With r2SCAN+rVV10, we obtain for monoclinic Sr₂Sb₂O₂Se₃ (space group C2/m) a calculated Kane energy of the transition across the least direct gap of 1.63 eV.
With r2SCAN+rVV10, we obtain for monoclinic LiSbS₂ (space group P2₁/m) a calculated Kane energy of the transition across the least direct gap of 1.58 eV.